[r²SCAN] Ra₃BaSi₂O₄ (P2₁/m): bulk modulus B = 42 GPa
[r²SCAN] TiMnPdAl (F4̄3m): bulk modulus B = 122 GPa
[GGA-PBE] RhPt₄Ga₃ (Pbam): bulk modulus B = 189 GPa
[r²SCAN] Ca₂Ni₄SiP₃ (P4mm): bulk modulus B = 123 GPa
[r²SCAN] EuSiN2 (P21/c): bulk modulus B = 112 GPa
[r²SCAN] LaPtSn (I41md): bulk modulus B = 92 GPa
[r²SCAN] CaTiN2 (P2/c): bulk modulus B = 146 GPa
[r²SCAN+rVV10] Be₂ReO₅F (P1̄): bulk modulus B = 39 GPa